First-principles data

K2Ti2O5·2H2O [C2/m, monoclinic]
functional: the Bethe-Salpeter equation (on r2SCAN's bands)
binding energy of the lowest singlet exciton by the Bethe-Salpeter equation: 1.678 eV
height of the first bright exciton above the lowest singlet: 369 meV
separation of the lowest singlet from the first that isn't dark: 0.000 meV
total oscillator strength of the first bright exciton: 1.04 per nm³
best-polarised oscillator strength of the first bright exciton: 3.1 per nm³
height of the lowest singlet exciton above the lowest triplet: 28.9 meV

Ti2NbH [I-4m2]
functional: r²SCAN
volume: 13.6 Å³/atom

Zn2AlSbSe2 [P3m1, trigonal]
functional: r2SCAN+rVV10
density: 4.89 g/cm³
energy above competing phases: 39 meV/atom
cohesive energy: 3.14 eV/atom

RbNbWO6 [Cc, monoclinic]
functional: DD-r2SCANH with spin-orbit coupling
computed band gap: 5.33 eV

Sm3WO6(BO3) [P63]
functional: r²SCAN
static dielectric constant: 14.7

TbAsO4 [I4_1/amd, tetragonal]
functional: r²SCAN
remark: 4f moments left out
net magnetic moment: 0.00 μB/atom

CsB3O5 [P2_12_12_1, orthorhombic], temperature: 300
functional: r²SCAN
lattice thermal conductivity in its best direction at 300 K by the Boltzmann equation in r2SCAN: 1.79 W/(m K)
mean lattice thermal conductivity with one isotope of each element at 300 K by the Boltzmann equation in r2SCAN: 1.37 W/(m K)
share of the heat-carrying phonons' scattering that is by four-phonon collisions at 300 K by the Boltzmann equation in r2SCAN: 15 %
free path beyond which half of the heat is carried at 300 K by the Boltzmann equation in r2SCAN: 2.7 nm

PbMgF4 [Cmc2_1, orthorhombic]
functional: r2SCAN+rVV10
net magnetic moment: 0.00 μB/atom

Ba2BiInSe5 [Cmc2_1, orthorhombic]
functional: HSE06 with spin-orbit coupling
valley splitting of the valence edge in HSE06: 27 meV
excess of the least direct gap over the band gap with spin-orbit coupling in HSE06: 0.31 eV

Sr3Al2Si4 [P-3m1, trigonal]
functional: anisotropic Eliashberg theory in PBEsol
superconducting temperature by anisotropic Eliashberg theory: 4.3 K

Hf5GaSn3 [P63/mcm]
functional: PBEsol, Reuss's bound at 300 K
Reuss bulk modulus at 300 K by PBEsol: 121.8 GPa

Yb2Ga [Pnma, orthorhombic]
functional: r²SCAN
formation energy: -0.48 eV/atom